* Au3PdZr2 (P4mm), point defect Li(Pd), 1-in-4 replacement: DFT-HSE06 electronic density of states near the Fermi level (within about 0.4 eV) 0.284 states/eV per atom
* Ni5Pd2Pt (Pmm2), neutral point defect Pd(Pt), supercell of 32 atoms: r2SCAN+rVV10 (remark: doubtful: the cells may be in different spin or electronic states, so their differences needn't come from the stated change) electronic density of states near the Fermi level (within about 0.4 eV) 1.061 states/eV per atom, spin polarisation in the vicinity of the Fermi level -70.24 %, total spin magnetic moment of the cell 20.72 μB
* AlNbHf2 (P4/mmm), neutral point defect Nb(Al), supercell of 32 atoms: DFT-PBEsol electronic density of states near the Fermi level (within about 0.4 eV) 1.005 states/eV per atom
* Ru7B3 (P63mc), Pt substituting for Ru (site 1 of 3), 1 in 28: DFT-PBEsol electronic density of states near the Fermi level (within about 0.4 eV) 0.858 states/eV per atom
* Zr2Hf3C3N2 (Cm), point defect H(C) (site 1 of 3), 1-in-9 replacement: SCAN+rVV10 electronic density of states near the Fermi level (within about 0.4 eV) 0.215 states/eV per atom
* Y8Ge3PS4 (R-3m), neutral point defect V(S) (site 1 of 2), supercell of 32 atoms: TM electronic density of states near the Fermi level (within about 0.4 eV) 0.300 states/eV per atom
* CaMg4Rh (Pmma), Cd substituting for Mg (6-fold site), 1 in 16: DFT-r2SCAN electronic density of states near the Fermi level (within about 0.4 eV) 0.495 states/eV per atom
* ScY5Sb6 (C2/m), point defect Te(Sb) (site 2 of 2), 1-in-18 replacement: DFT-r2SCAN electronic density of states near the Fermi level (within about 0.4 eV) 0.159 states/eV per atom
* FeEuO3 (Pnma): DFT-r2SCAN (remark: not the ground state) electronic density of states near the Fermi level (within about 0.4 eV) 0.659 states/eV per atom, spin polarisation in the vicinity of the Fermi level 45.98 %, highest spin magnetic moment among all atomic sites 6.159 μB
* 4Hc-TaSe2 (P6_3mc), point defect C(Se) (site 1 of 4), 1-in-24 replacement: HSE12 electronic density of states near the Fermi level (within about 0.4 eV) 0.473 states/eV per atom
* NiK2Br5 (P4/mmm): DFT-r2SCAN (remark: doubtful: the cell's symmetry or starting geometry may have kept it from a lower structure) electronic density of states near the Fermi level (within about 0.4 eV) 0.201 states/eV per atom, spin polarisation in the vicinity of the Fermi level 34.83 %, highest spin magnetic moment among all atomic sites 0.283 μB
* CuSrAs (I4_1md), neutral point defect Cu(As), supercell of 54 atoms: DFT-PBEsol electronic density of states near the Fermi level (within about 0.4 eV) 0.289 states/eV per atom
* Ga3MgCa4 (P4/mmm), point defect Al(Ga) (site 1 of 3), 1-in-12 replacement: DFT-r2SCAN electronic density of states near the Fermi level (within about 0.4 eV) 0.437 states/eV per atom
* A15 AlMo3 (Pm-3n), point defect Ti(Mo), 1-in-24 replacement: DFT-r2SCAN electronic density of states near the Fermi level (within about 0.4 eV) 0.409 states/eV per atom
* VCr4Te8 (P-3m1): DFT-PBEsol electronic density of states near the Fermi level (within about 0.4 eV) 0.589 states/eV per atom, spin polarisation in the vicinity of the Fermi level 65.99 %, highest spin magnetic moment among all atomic sites 2.958 μB
* layered perovskite Sr2RuO4 (I4/mmm), Y substituting for Sr, 1 in 10: DFT-HSE06 (remark: doubtful: this method may have relaxed the cell to another structure than the given one) electronic density of states near the Fermi level (within about 0.4 eV) 0.279 states/eV per atom
* Sc3InC (R-3m): DFT-PBEsol (remark: doubtful: the average over energy may be far from the value at the Fermi level itself, and can even change the other way) electronic density of states near the Fermi level (within about 0.4 eV) 0.325 states/eV per atom
* D019 Ti3In (P63/mmc), Sn substituting for In, 1 in 6: DFT-r2SCAN electronic density of states near the Fermi level (within about 0.4 eV) 1.058 states/eV per atom
* Sn4S5SeTe2 (Pm), Br substituting for S (site 5 of 5), 1 in 10: HSEsol electronic density of states near the Fermi level (within about 0.4 eV) 0.190 states/eV per atom
* CaRu4Sn6 (I-42m), Bi substituting for Sn (site 1 of 2), 1 in 18: r2SCAN+SOC electronic density of states near the Fermi level (within about 0.4 eV) 0.566 states/eV per atom
* PtTeSeS3 (P1): r2SCAN+D3(BJ) electronic density of states near the Fermi level (within about 0.4 eV) 0.197 states/eV per atom, GH 17.06 GPa, Young's modulus (Voigt–Reuss–Hill average) 43.24 GPa, νH 0.267
* gamma-ZrH, point defect Hf(Zr), doped with 25% hafnium: DFT-PBEsol electronic density of states near the Fermi level (within about 0.4 eV) 0.529 states/eV per atom
* Pd4La3Ca3 (C2), point defect Pt(Pd) (site 1 of 3), 1-in-12 replacement: DFT-PBEsol electronic density of states near the Fermi level (within about 0.4 eV) 0.750 states/eV per atom
* AgLa4Mg3 (P4/mmm), neutral point defect La(Mg) (14-fold site), supercell of 32 atoms: DFT-PBEsol electronic density of states near the Fermi level (within about 0.4 eV) 1.065 states/eV per atom